rutile SnO2 (space group P4_2/mnm), chromium incorporated on the tin sublattice (CrSn), charge +1, spin 1/2, about D2h symmetry, nucleus: Cr with 6 O at 1.89 to 1.90 Å, part of the defect and with the most spin / r2SCAN on HSE06 geometries (remark: transition-metal guests' couplings missed their lab check; the ground state is unsure; the orbital term is left out, and may be large; in a test radical the isotropic part was over 25% off the all-electron value) / anisotropic hyperfine constant b of ⁵³Cr (A∥ = a + 2b) 22.7 MHz